Computed values

r2SCAN gives RaSi<sub>2</sub>S<sub>5</sub> (Fd-3m, #227) a shear modulus G of 13 GPa and an elastic modulus of 35 GPa.